Q: What does rev-vdW-DF2 give for WTaSTe3 (P3m1) (at 2 GPa)?
A: The density of states within about 0.2 eV of the Fermi level is 0.791 states/eV per atom.

Q: What does LDA give for Nb₃Si₈W (Immm) (remark: doubtful: it includes the strain energy of another functional's geometry)?
A: The formation energy is -0.52 eV per atom.

Q: What does PBE give for Li2NbAsO6 (R3) (+3% uniaxial strain along [0001])?
A: The calculated band gap is 2.62 eV.

Q: What does PBE+D4 give for ordered InP₀.₈As₀.₂ (Imm2) (+3% uniaxial strain along [010])?
A: The volume is 26.7 Å³ per atom.

Task: estimate the HSE06@PBE result for MgSSeZn (P3m1) (at 1.5 GPa).
Answer: calculated smallest direct gap 3.107 eV

Q: What does r²SCAN give for Ga4P3As (Amm2)?
A: The hole mass (harmonic mean over directions) is 0.200 m_e.

Task: estimate the PBE+D3 result for BaO₂Sn (P4mm) (-1.5% biaxial strain in the (001) plane).
Answer: volume 18.8 Å³ per atom

Q: What does r²SCAN give for stannite CZGeSe (I4̄2m) (on the lattice of Cu2ZnSnSe4)?
A: The calculated band gap is 0.00 eV.
In the lab, unstrained Cu2ZnGeSe4 (phase not stated) shows a band gap of 1.57 eV (300 K, direct, average or recommended value).

Task: estimate the PBE result for orthorhombic barium lead oxide (started as C2/m).
Answer: formation energy -1.68 eV per atom

Task: estimate the rSCAN result for GeO₈SiSn₂ (Pmmm).
Answer: electron effective mass 0.25 electron masses

Task: estimate the AM05 result for HfN₂W (Cm).
Answer: volume 10.7 Å³ per atom

Task: estimate the PBE+D3 result for orthorhombic silicon(IV) sulfide (Ibam) (-0.75% uniaxial strain along [010]).
Answer: calculated smallest direct gap 2.867 eV

Task: estimate the PBEsol result for AlGaIn₂Sb₄ (Pmm2) (-1% biaxial strain in the (001) plane).
Answer: lattice constant a 4.430 Å, lattice constant b 8.862 Å, lattice constant c 6.387 Å, density 5.386 g/cm³, mean distance to the nearest neighbour 2.698 Å and shortest distance from In to its first shell of neighbours 2.793 Å

Task: estimate the PBEsol result for lanthanum iron oxide (LaFeO₃) (Pnma) (+2.25% biaxial strain in the (010) plane, other dimensions held) (remark: doubtful).
Answer: energy relative to the unstrained cell 12.65 meV/atom

Task: estimate the PBE result for MnFe2Co (C2/m).
Answer: lattice constant a 8.525 Å, lattice constant b 4.011 Å, lattice constant c 5.659 Å, density 8.209 g/cm³, mean distance to the nearest neighbour 2.446 Å and β of the conventional cell 109.4 °

Q: What does PBE give for GaSi (F4̄3m)?
A: The density of states within about 0.2 eV of the Fermi level is 0.618 states/eV per atom, the mean Fermi velocity is 7.263 10⁵ m/s and the energy relative to the I-4m2 structure is 68.78 meV/atom.